First-principles data

At the LAK on r²SCAN geometries level, an O atom (bonded to 4 Zn; 3.11 Å from the defect) at an O vacancy with one H 2.6 Å away (charge +1; as H on metal; the missing O was bonded to 1 In and 3 Zn; the metals nearest to the vacant site are Zn at 2.4 Å, Zn at 2.6 Å, Zn at 2.7 Å, In at 2.9 Å and Zn at 3.1 Å) in amorphous ternary oxide containing indium and zinc in a mole ratio of 1 to 5 (remark: such values missed their lab check; a learned potential made the glass; includes a lasting rearrangement of the glass) shows a quadrupole coupling C_Q of ¹⁷O of -2.47 MHz. At the r²SCAN+rVV10//rev-vdW-DF2 level, the reaction Ta(NH3)Cp(CO)3* → TaCp(CO)3* + NH3* on N-terminated ε-TaN(10-11) (remark: the same calculation in rev-vdW-DF2 missed its lab check) shows an activation barrier from the adsorbed reactant of 0.38 eV.